First-principles data

tetragonal ordered Cd0.2Zn0.8O (space group I4/mmm) by HSE06 => D_calc 7.152 g/cm^3, mean NN distance 2.090 Å, unit-cell edge length a 3.118 Å, c-axis length 21.69 Å, average distance from the Cd site to its 6 nearest neighbors 2.250 Å
CoPt5Fe2 (space group I4/mmm) by r2SCAN => D_calc 16.72 g/cm^3, mean NN distance 2.714 Å, unit-cell edge length a 5.463 Å, c-axis length 7.627 Å, average distance from the Co site to its 12 nearest neighbors 2.720 Å